At the r2SCAN+D3(BJ)-ATM level, Pt8Si3Ge in P4/mmm shows a density of states within about 0.4 eV of the Fermi energy of 0.251 states/eV per atom and a mixing energy relative to Pt<sub>2</sub>Si and Pt<sub>2</sub>Ge in the I4/mmm structure of 3.340 meV atom⁻¹.

According to PBEsol, a neutral Cl vacancy (site 2 of 2) in Na3Li3Cl4I2 in P2/m (24-atom cell, from the pure elements) has an E<sub>form</sub> of 4.43 eV.

At the PBE level, Al6As in R-3m (remark: doubtful: the average over energy may be far from the value at the Fermi level itself, and can even change the other way) shows a density of states within about 0.4 eV of the Fermi energy of 0.360 states/eV per atom.

At the r2SCAN level, a free-standing 2D crystal of ordered Sb<sub>2</sub>Se<sub>2.5</sub>S<sub>0.5</sub> shows a calculated band gap of 1.29 eV.

According to HSE06@PBE, the (10-10) surface of 2H-zinc sulfide (film thickness 9.8 Å) has an IP of 6.78 eV. Experiment gives ZnS (phase not stated) an ionisation energy of 7.5 eV (photothreshold).

At the HSE06 level, neutral V<sub>P</sub> in NiLiP<sub>2</sub>O<sub>7</sub> in C2 (33-atom host supercell) shows a total spin moment per cell of 4 μ_B and a largest on-site spin moment of 1.685 μ_B.

At the PBE+D3(BJ) level, a free-standing 2D crystal of ReMoS<sub>2</sub>Te<sub>2</sub> in Cm (1-layer) shows a formation energy from the elements of -0.23 eV per atom.

According to PBE, the (010) surface of iron diarsenide in Pnnm (film thickness 12.0 Å) (remark: doubtful) has a calculated band gap of 0.00 eV. Measurements on bulk FeAs2 (marcasite/loellingite type, Pnnm) find a band gap of 0.2 eV (300 to 550 K, thermal gap, from slope Eg/2kT, resistivity vs temperature).

According to PBE+D3(BJ), a sheet of BiInSb2Te6 in Cm (1 layer) has a calculated E<sub>g</sub> (direct) of 0.829 eV.

According to PBEsol, the (11-20) surface of CuPtCo in P3m1 (film thickness 5.3 Å) has an electron work function of 4.80 eV.

According to LDA, a free-standing 2D crystal of CdI2-type iron(II) bromide in P-3m1 (N = 2 layers) has a density of states within about 0.2 eV of the Fermi energy of 1.258 states/eV per atom, a DOS spin polarization near E<sub>F</sub> of -100 % and a largest on-site spin moment of 3.330 μ_B.

According to LDA, the (100) surface of MoTiC in I-4m2 (film thickness 8.5 Å) (remark: doubtful: it includes the strain energy of another functional's geometry) has a surface energy per unit area of 2.60 J/m².

According to PBE, Hg<sub>Ga</sub> in cubic gallium nitride (1 out of 16) has a calculated largest eigenvalue gap in the neighborhood of the Fermi level of 1.112 eV and a calculated E<sub>gap</sub> (HOMO-LUMO) of 0.000 eV. Experiment gives undoped GaN (zincblende, F-43m) a band gap of 3.3 eV (0 K, direct).

According to HSE06, Ge<sub>Sb</sub> in LiSbSe<sub>2</sub> in P2<sub>1</sub>/m (25% Ge-doped) (remark: doubtful: the step to a band edge, which was taken from another method's bands, may not hold here) has a calculated E<sub>gap</sub> (HOMO-LUMO) of 0.000 eV.

According to PBEsol, the (010) surface of ordered Sn<sub>0.5</sub>Ge<sub>0.5</sub>Te in Cm (film thickness 8.6 Å) has an E<sub>vac</sub> − E<sub>CBM</sub> of 4.06 eV.

According to SevenNet-l3i5 (machine-learned potential), Al<sub>2</sub>ScYO<sub>6</sub> in Imm2 has a highest Gamma-point phonon wavenumber of the calculated cell of 724.8 cm-1.

According to SCAN, a neutral Ge-on-Sn antisite (site 2 of 3) in Sn3GeSi8 in Cm (36-atom cell) has a calculated E<sub>gap</sub> (HOMO-LUMO) of 0.185 eV.

At the revPBE level, the (010) surface of ordered Ga<sub>0.75</sub>Al<sub>0.25</sub>P<sub>0.5</sub>As<sub>0.5</sub> in Cm (film thickness 5.9 Å) shows a calculated E<sub>g</sub> (direct) of 0.528 eV.

At the MACE-MPA-0 (machine-learned potential) level, ScLuSi<sub>2</sub>O<sub>7</sub> in C2 shows a Hill shear modulus of 69.95 GPa, a Young's modulus (Voigt–Reuss–Hill average) of 182.1 GPa, a VRH Poisson's ratio of 0.301, a v<sub>L</sub> (polycrystal) of 7.176 km/s, a v<sub>t</sub> (polycrystal) of 3.826 km/s and a θ<sub>D</sub>^el of 551.9 K.

At the PBE level, Hg3SSeTe (11-20) in P3m1, trigonal (4.5 Å slab) shows a surface energy per unit area of 0.06 J/m².

According to PBE, the (110) surface of cubic cadmium sulfide in F-43m (film thickness 4.2 Å) has a surface energy per unit area of 0.28 J/m².

According to WC, NbTiGe<sub>2</sub> in Cmmm has a density of states within about 0.2 eV of the Fermi energy of 0.587 states/eV per atom.

At the vdW-DF-cx level, the (11-20) surface of BiNbLi<sub>2</sub>O<sub>6</sub> in R-3 (film thickness 10.4 Å) shows an E<sub>vac</sub> − E<sub>CBM</sub> of 6.25 eV.

According to PBE, a neutral Sb-on-Ga antisite in In2GaAlSb4 in P3m1 (32-atom cell, from the pure elements) has an E<sub>form</sub> of 1.28 eV.